| crystal | symmetry | case | functional | remark | result |
|---|---|---|---|---|---|
| gaseous AsH2(hmds) | - | name: (bis(trimethylsilyl)amino)arsine | r2SCAN-D4//ωB97X-D3(BJ) | not checked against measurements | vertical ionization energy 8.14 eV; adiabatic ionization energy 7.50 eV; adiabatic electron affinity (the anion is in loosely held pieces) 0.31 eV; anion vertical detachment energy (the anion is in loosely held pieces) 2.10 eV |
| Zr at the Rh/β-Si$_3$N$_4$ coincidence phase boundary, (111) plane of Rh against (0001) plane of β-Si$_3$N$_4$ | - | A = 1.56 nm² per solute, coincidence lattice of 25:3 surface meshes, azimuthal rotation 30°, Si$_3$N$_4$ strained by 2% and 2% | GGA-PBEsol | the same calculation in r2SCAN missed its lab check; an idealized interface, with no sites tried inside the Si3N4; the fracture surfaces are metastable | Rice-Wang change in the work of separation per solute atom (negative if embrittling) (solute on the Rh fracture surface) 0.86 eV |
| ordered Hf$_{0.5}$Zr$_{0.5}$O$_2$ | Pc, #7 | defect pair of an O-site vacancy and Sc at the Hf position, polar orthorhombic phase, Hf and Zr in alternate (001) planes, charge 0, spin 1/2, on the O site with 2 Hf and 1 Zr at a mean 2.11 Å, about C1 symmetry, nucleus: O with 2 Hf at 2.02 to 2.20 Å and 1 Zr at 2.15 Å, 4.06 Å from the atom with the most spin | HSE | - | principal ¹⁷O hyperfine value (smallest in size) -5.79 MHz; principal ¹⁷O hyperfine value (middle in size) -5.99 MHz; principal ¹⁷O hyperfine value (largest in size) -12.0 MHz; core-polarization part of the isotropic ¹⁷O hyperfine coupling 1.30 MHz |
| carbon | Fd-3m, #227 | substitutional Fe impurity, lowest formation energy configuration for each q | HSE | - | relaxation volume (charge +1, Fermi level at the valence band top) 8.0 Å³; relaxation volume (charge +1, Fermi level at the conduction band bottom) 8.8 Å³; slope of the formation energy with tensile biaxial strain in the (001) plane (charge +1, Fermi level at the valence band top, minimum over orientations) -428 meV/%; slope of the formation energy with tensile biaxial strain in the (001) plane (charge +1, Fermi level at the valence band top, maximum over orientations) -378 meV/%; slope of the formation energy with tensile strain under uniaxial stress along [110] (charge +1, Fermi level at the valence band top, minimum over orientations) -212 meV/%; slope of the formation energy with tensile strain under uniaxial stress along [110] (charge +1, Fermi level at the valence band top, maximum over orientations) -187 meV/% |
| initially bare Ge(100), with buckled dimers (p(2×2)), then modified (added F: 15.6 per nm²) | - | recoil ejection of F from the surface, kick along the outward normal to the F atom, which has 1 F-Ge bond to the surface and is outermost, 1.28 nm² cell at 0 K, one trajectory after a recoil of 6.694 eV | r2SCAN molecular dynamics | - | gain in potential energy (at 6.74 fs) 1.20 eV; gain in potential energy (at 14.52 fs) 2.72 eV; gain in potential energy (at 23.94 fs) 3.69 eV; gain in potential energy (at 35.11 fs) 4.18 eV; gain in potential energy (at 47.77 fs) 4.50 eV; gain in potential energy (at 63.93 fs) 4.73 eV |
| the reaction TiBr4* → TiBr3* + Br* on Al-terminated γ-TiAl(110) precovered with 17.5 Al per nm² | - | 1.37 nm² cell | harmonic transition-state theory on r2SCAN+rVV10//rev-vdW-DF2 | the same calculation in rev-vdW-DF2 missed its lab check on clean surfaces' barriers; the energy of spin polarization is rev-vdW-DF2's; the slab's lower magnetic state isn't used; may be too fast, as any rise to the separated fragments isn't counted | log10 of the forward rate constant in s⁻¹ (200 °C) 10.9; log10 of the forward rate constant in s⁻¹ (300 °C) 11.2; log10 of the forward rate constant in s⁻¹ (400 °C) 11.5; log10 of the reaction probability per collision from the gas (300 °C) 0.0 |
| silicon | - | defect pair of a Na interstitial and a substitutional Au impurity, spin state with total moment 1 μB for defect charge +1 and 0 μB for defect charge 0 | HSE | the spin is unsure; such values missed their lab check | emission width at 0 K (electron capture at charge +1) 0.11 eV; emission width at 0 K (hole capture at charge 0) 0.11 eV |
| amorphous phase of In-Ga-Zn-O with 1:3:2 cation stoichiometry | - | O atom (bonded to 1 In, 1 Ga and 2 Zn; 3.59 Å from the defect) at an O vacancy (charge 0; the missing O was bonded to 2 Ga and 2 Zn; nearest metals Zn at 1.5 Å, Ga at 1.5 Å, Zn at 2.3 Å, Ga at 2.3 Å and Ga at 3.5 Å) | r²SCAN | such values missed their lab check; a learned potential made the glass | quadrupole coupling C_Q of ¹⁷O 3.98 MHz; field-gradient asymmetry η 0.42 |